First-principles data

r²SCAN gives a Zn atom (bonded to 4 O; 3.29 Å from the defect) at interstitial H (charge -1; as H on metal; nearest metals In at 1.9 Å, Zn at 2.1 Å, Ga at 2.1 Å, Zn at 2.3 Å and In at 3.1 Å) in InGaZnO4 in the amorphous phase (remark: such values missed their lab check; a learned potential made the glass; usually not the lowest form at this charge) a ⁶⁷Zn C_Q of -31.6 MHz and an EFG asymmetry parameter η of 0.87.

r2SCAN with semicore states gives a Zn atom (bonded to 5 O at 1.98 to 2.43 Å) in amorphous InGaZnO_x (In/Ga/Zn molar ratio 5/1/6) (defect-free quenched configuration #2) (remark: such values missed their lab check; a learned potential made the glass) a ⁶⁷Zn C_Q of -16.7 MHz.

r²SCAN gives a Zn atom (bonded to 4 O at 1.94 to 2.03 Å) in amorphous InGaZnO_x (In/Ga/Zn molar ratio 1/1/4) (defect-free quenched configuration #2) (remark: such values missed their lab check; a learned potential made the glass) a ⁶⁷Zn C_Q of 24.6 MHz and an EFG asymmetry parameter η of 0.30.

HSE06 on r2SCAN geometries predicts that a Zn atom (bonded to 4 O; 3.98 Å from the defect) at an O vacancy holding one H (charge +1; as H on metal; the missing O was bonded to 1 In, 1 Ga and 2 Zn; nearest metals Zn at 2.0 Å, Zn at 2.0 Å, Ga at 2.2 Å, In at 2.9 Å and Zn at 3.1 Å) in amorphous InGaZnO_x (In/Ga/Zn molar ratio 2/1/2) (remark: such values missed their lab check; a learned potential made the glass; includes a lasting rearrangement of the glass) has a ⁶⁷Zn C_Q of -17.4 MHz.

r²SCAN predicts that a Zn atom (bonded to 4 O at 1.89 to 2.02 Å) in amorphous InGaZnO_x (In/Ga/Zn molar ratio 4/2/3) (defect-free quenched configuration #6) (remark: such values missed their lab check; a learned potential made the glass) has a ⁶⁷Zn C_Q of -12.9 MHz and an EFG asymmetry parameter η of 0.74.

r²SCAN gives a Zn atom (bonded to 4 O; to 5 O without the defect; 2.34 Å from the defect) at an O vacancy holding two H (charge +2; as one H on metal and a hydroxyl; the missing O was bonded to 3 In; nearest metals In at 1.8 Å, In at 2.5 Å, In at 2.7 Å, Zn at 3.3 Å and In at 3.5 Å) in amorphous InGaZnO_x (In/Ga/Zn molar ratio 3/1/1) (remark: such values missed their lab check; a learned potential made the glass) a ⁶⁷Zn C_Q of 31.4 MHz and an EFG asymmetry parameter η of 0.62.

HSE06 on r2SCAN geometries predicts that a Zn atom (bonded to 4 O; to 3 O without the defect; 2.35 Å from the defect) at an O vacancy (charge 0; the missing O was bonded to 2 In and 2 Zn; nearest metals In at 1.7 Å, Zn at 2.3 Å, In at 2.5 Å, Zn at 2.6 Å and Zn at 3.1 Å) in amorphous InZnO_x (In/Zn = 1/3) (remark: such values missed their lab check; a learned potential made the glass; it may ionize in a larger cell; includes a lasting rearrangement of the glass; the sign means little, as η is near 1) has a ⁶⁷Zn C_Q of 20.7 MHz.

LAK on r2SCAN geometries gives a Zn atom (bonded to 4 O; 3.28 Å from the defect) at an O vacancy (charge +2; the missing O was bonded to 2 Ga and 2 Zn; nearest metals Zn at 2.4 Å, Ga at 2.4 Å, Zn at 2.5 Å, Ga at 3.0 Å and Zn at 3.1 Å) in amorphous InGaZnO_x (In/Ga/Zn molar ratio 1/3/6) (remark: such values missed their lab check; a learned potential made the glass) a ⁶⁷Zn C_Q of 25.5 MHz.